First-principles data

| Crystal | Space group | experiment | Theory | Calculated band gap [eV] |
|---|---|---|---|---|
| BaGa₂O₆Sn | P6₃/m | - | DFT-HSE06 | 4.8 |
| CdKP₃ | P2₁2₁2₁ | - | DFT-HSE06 | 1.8 |
| LaN₃SrTi | C2/c | - | DFT-HSE06 | 2.8 |
| MgO₄Ta₂ | Pbcn | - | DFT-HSE06 | 2.4 |
| In2Se3 | Cmc21 | In2Se3 (α): band gap = 1.2 eV | TASK | 1.4 |
| B₄Hf₃N₂Ti | P6̄m2 | - | DFT-PBEsol | 0.0 |
| CsHf₂O₆Y | P2/m | - | r2SCAN0 | 5.6 |
| Cr₆F₁₇H₂Li₂₁Mn₂Si₁₆ | I4/mmm | - | DFT-r2SCAN | 0.0 |